- Th3N4 (space group R-3m): DFT (r2SCAN) electronic permittivity 8.10
- CaCd(SeCN)$_4$ (space group P-1): DFT (r2SCAN) electronic permittivity 3.48, lowest optical vibration at Γ 34 cm⁻¹, highest vibration at Γ, with the longitudinal shift 2193 cm⁻¹
- NaBP$_2$O$_7$ (space group Aem2): DFT (r2SCAN) electronic permittivity 2.08
- CdIn2Te4 (space group I-42m): DFT (r2SCAN) electronic permittivity 8.59
- Ra$_2$BaF$_6$ (space group P-3m1): DFT (r2SCAN) electronic permittivity 2.29, lowest optical vibration 44 cm⁻¹, top vibration frequency 325 cm⁻¹
- BiO(HCO2) (space group Cmme): DFT (r2SCAN) electronic permittivity 3.92, lowest optical vibration at Γ -115 cm⁻¹, highest vibration at Γ, with the longitudinal shift 2993 cm⁻¹
- Tb2Si2O7 (space group Pnma): DFT (r2SCAN) electronic permittivity 3.14, lowest optical vibration 68 cm⁻¹, highest vibration at Γ, with the longitudinal shift 1073 cm⁻¹, width of negative permittivity between 770 and 1250 cm⁻¹ 53 cm⁻¹
- RbLiBeF$_4$ (space group P6$_3$): DFT (r2SCAN) electronic permittivity 1.86